Compound	Space group	System	Method	Remark	Surface energy [J/m²]
(110)-oriented tetragonal LaYGa2 surface	P4/mmm, no. 123	5.1 Å thick layer	optPBE-vdW	doubtful: it includes the strain energy of another functional's geometry	1.00
(100)-oriented monoclinic Hf2Nb3TiC6 surface	C2/m, no. 12	4.8 Å thick layer	vdW-DF-C09	doubtful: it includes the strain energy of another functional's geometry	4.06